{"compound": "Ca2GeS3", "space_group": "No. 164", "method": "r²SCAN+rVV10", "volume [A^3/atom]": 22.0}
{"compound": "Nb3Ni2Si", "space_group": "No. 227", "system": "(211) facet, spin-unpolarized", "method": "r²SCAN", "surface energy per unit area [J/m2]": 2.64}